Simulation summary

[r2SCAN] Y6Ga2Al (space group Immm), element: Al: average Al 2p3/2 screening shift = -0.01 eV
[r2SCAN] GdAl2 (space group Fd-3m): average Al 2p3/2 screening shift = 0.08 eV
[r2SCAN] CrAl3 (space group I4/mmm): average Al 2p3/2 screening shift = 0.22 eV